{"compound": "monoclinic TaNbS4", "space_group": "Pm, no. 6", "method": "r2SCAN+rVV10", "elastic constant (C11) [GPa]": 197, "elastic constant (C12) [GPa]": 62.9, "elastic constant (C13) [GPa]": 7.8, "elastic constant (C22) [GPa]": 203, "elastic constant (C23) [GPa]": 7.2, "elastic constant (C33) [GPa]": 46.7}
{"compound": "tetragonal BaSrRh2Ge2", "space_group": "P4mm, no. 99", "method": "r2SCAN+rVV10", "quadrupole coupling size (Sr) [MHz]": 31.0, "highest NQR line (Sr) [MHz]": 5.17, "field gradient Vzz (Rh) [×10²¹ V/m²]": 1.26, "field gradient's asymmetry (Rh)": 0.23}
{"compound": "orthorhombic NH4CdBr3", "space_group": "Pnma, no. 62", "method": "r2SCAN+rVV10", "field gradient Vzz (N) [×10²¹ V/m²]": -0.25, "field gradient's asymmetry (N)": 0.53, "quadrupole coupling size (N) [MHz]": 0.124, "highest NQR line (N) [MHz]": 0.110, "field gradient Vzz (Cd) [×10²¹ V/m²]": -3.06, "field gradient's asymmetry (Cd)": 0.89}
{"compound": "Ca3In2N4", "space_group": "C2/c", "method": "r²SCAN", "calculated least direct gap [eV]": 1.34}